Computed values

At the r2SCAN+U level, Ba2CoTaO6 (I4/mmm) shows a formation energy per atom of -2.83 eV/atom. According to r2SCAN+rVV10, TiTe5 (Cmcm) has a formation energy per atom of -0.41 eV/atom. According to r2SCAN+U, Na3Cu2SbO6 (C2/m) has a formation energy per atom of -1.54 eV/atom. At the r2SCAN+rVV10 level, Na2CaPuCl8 (P2/m) shows a formation energy per atom of -2.27 eV/atom. According to r2SCAN meta-GGA, Na2AmO2(BO3) (Cmcm) has a formation energy per atom of -2.42 eV/atom. At the r2SCAN+rVV10 level, La4SnTe2Se (P2/m) shows a formation energy per atom of -1.75 eV/atom. At the r2SCAN+rVV10 level, Rb2PbMgCl6 (Fm-3m) shows a formation energy per atom of -2.02 eV/atom. According to r2SCAN meta-GGA, SrMg (Pm-3m) has a formation energy per atom of -0.05 eV/atom. According to r2SCAN meta-GGA, Na4PuO5 (I4/m) has a formation energy per atom of -2.27 eV/atom. At the r2SCAN meta-GGA level, Ti3Mn2Ir (P4/mmm) shows a formation energy per atom of -0.47 eV/atom. At the r2SCAN+U+rVV10 level, TlIn2TiI6 (P1) shows a formation energy per atom of -0.66 eV/atom. According to r2SCAN meta-GGA, Ti4AlSn (C2/m) has a formation energy per atom of -0.31 eV/atom. At the r2SCAN meta-GGA level, SrHgAl (Imm2) shows a formation energy per atom of -0.46 eV/atom. According to r2SCAN+rVV10, Sr3Au (Cmcm) has a formation energy per atom of -0.41 eV/atom. According to r2SCAN meta-GGA, CaLaOsO6 (P312) has a formation energy per atom of -2.31 eV/atom. According to r2SCAN meta-GGA, Co3RhPt12 (P4/mmm) has a formation energy per atom of -0.10 eV/atom.